Simulation summary

Within r2SCAN+rVV10, a C atom (bonded to 2 H, C and S) of intact adsorbed HexSH on clean Mo(110) (areal coverage of 0.89 per square nanometer) (remark: at best metastable, as a reacted form is lower) is found to have a minimum bond distance r_min(C–H) of 1.09 Å, a d_max(C–H) of 1.10 Å, a r(C-C) of 1.52 Å, a d_C-S of 1.85 Å and a vertical offset Δz from the highest non-H atom of the pre-adsorption surface of 3.4 Å.

the aqueous cleavage of the Si-O bond of Si(OSi(OH)3)F2-OSi(OH)3 (a cluster model of SiO2) by F⁻ (3 additional explicit water molecules, 1 M etchant, associative mechanism) was studied in LC-ωPBE-D3(BJ)/SMD//B3LYP-D4 (remark: this method missed its lab check), where its free energy of the pre-reaction complex with respect to the isolated reactants at 25 °C equals -4.4 kJ mol⁻¹, its free energy of the Si–F bond-forming transition state TS1 relative to the isolated reactants at 25 °C equals 10.4 kJ mol⁻¹, its Gibbs energy change from the separated reactants to the first intermediate (adduct) at 25 °C equals -8.3 kJ mol⁻¹, its Gibbs free energy of TS2 (Si–O bond formation) relative to the separated reactants at 25 °C equals 19.3 kJ mol⁻¹, its ΔG(IM2) relative to isolated reactants (adduct, T = 25 °C) equals 10.7 kJ mol⁻¹ and its Gibbs free energy of TS3 (2 H transfers) relative to the separated reactants at 25 °C equals 37.8 kJ mol⁻¹.

The etch step (*Ge)2SiH2 → the surface without it + SiH2(g) (SiH2 leaving; once the site has reacted with 1 H2) on H-covered Si0.5Ge0.5(100) surface (2×1, 1 H on each dimer atom) (cleavage of the 2.38 Å bond of the Si initially coordinated by H at 1.49 and 1.49 Å and Ge at 2.38 and 2.38 Å, cell area 1.22 nm²) was studied in r2SCAN+rVV10 (remark: this method missed its lab check on desorption; one random arrangement of the alloy), where its energy of reaction to form the isolated products equals 4.42 eV.

Within DD-PBE0 on HSE06 geometries, a N dopant on an O site in sapphire (aluminium oxide) (charge 0, spin 1/2, about C2 symmetry, nucleus: O with 4 Al at 1.86 to 2.02 Å, 2.69 Å from the atom with the most spin, mean of 2 alike) is found to have a ¹⁷O isotropic hyperfine coupling constant of -15.2 MHz, an anisotropic ¹⁷O hyperfine coupling constant b (A∥ = a + 2b) of -6.32 MHz, a ¹⁷O quadrupole coupling constant of 2.41 MHz and an integrated spin magnetization in the atom's Voronoi volume of 0.036 electrons.

the gas-phase dissociative electron attachment e⁻ + SiH2(tBu) → SiH(tBu) + H⁻ was studied in r2SCAN-D4//ωB97X-D3(BJ) (remark: not checked against measurements), where its 0 K thermochemical threshold energy equals 2.40 eV.

the reaction SiCl2N(CH3)2* → SiClN(CH3)2* + Cl* on Si-terminated CoSi2(111) was studied in r2SCAN+rVV10//rev-vdW-DF2 (remark: the same calculation in rev-vdW-DF2 missed its lab check), where its forward activation barrier from the adsorbed reactant equals 0.57 eV.

tetragonal P42/nmc Hf0.5Zr0.5O2 with Ga substituting 6.25% of the cation sites and charge-compensating vacancies on 1.56% of the O sites (in-plane cell vectors of the polar phase's (001) plane scaled by 0% biaxial strain, own orientation of lowest energy, one special quasi-random Hf15Zr15Ga2O63 cell) was studied in r2SCAN+rVV10 (remark: the tetragonal cell is distorted, and is tetragonal only on average), where its ECN(Ga) equals 4.1, its average first-shell bond length of Ga equals 1.889 Å, its ECN(Hf) equals 6.2, its average first-shell bond length of Hf equals 2.117 Å, its ECN(Zr) equals 6.4 and its average first-shell bond length of Zr equals 2.141 Å.

Within HSE06, a P dopant on a W site in tungstic oxide (WO3) (P21/c) is found to have a minimum P–O interatomic distance in charge state +3 of 1.50 Å, a displacement of P from the lattice site in charge state +3 of 0.76 Å, a minimum P–O interatomic distance in charge state +2 of 1.47 Å, a displacement of P from the lattice site in charge state +2 of 0.75 Å, a minimum P–O interatomic distance in charge state +1 of 1.49 Å and a displacement of P from the lattice site in charge state +1 of 0.63 Å.

An O atom (bonded to 3 Ga; 2.55 Å from the defect) at interstitial H (charge +1; as a hydroxyl; nearest metals Ga at 2.4 Å, Ga at 2.5 Å, Ga at 2.6 Å, Ga at 2.6 Å and Ga at 2.7 Å) in Ga2O3 in the amorphous state was studied in HSE06 on r2SCAN geometries (remark: such values missed their lab check; a learned potential made the glass), where its ¹⁷O NMR quadrupolar coupling parameter C_Q equals 7.03 MHz.

Within PBE0-D3(BJ) on r2SCAN+rVV10 geometries, the reaction Al-O + NH3 → Al-NH2 + H-O of one molecule with one Al-O bond in HfAl2O5 in the amorphous state (for one representative 1.82 Å Al–O bond, attacked Al coordinated by 5 O, leaving O by 3 Al, at 98° and 132° to the breaking bond) (remark: a learned potential made the glass; the attacked bond doesn't fully break) is found to have a theoretical HOMO–LUMO gap of the transition-state cell at Γ of 6.39 eV and a theoretical Γ-point electronic gap of the cell in the reaction's final state of 5.76 eV.

Within r2SCAN+rVV10//rev-vdW-DF2, CNH2 on the Si-terminated (021) facet of TiSi2 in the C49 structure (axis convention a < c < b) (remark: the same calculation in rev-vdW-DF2 missed its lab check) is found to have an energy of formation from CH4(g), NH3(g) and H2(g) of 1.59 eV.

Within r2SCAN+rVV10, w-ZnO:Be with Be at 25% of cation sites ((0001) film, equibiaxial strain +2%, one SQS realization, cell contents Zn36Be12O48) is found to have a volume per cation of 20.98 Å^3, a unit-cell c/a ratio of 1.550, a u_avg (wurtzite internal parameter) of 0.3889 and a half the trace of the in-plane stress tensor (tensile positive) of 5.1 GPa.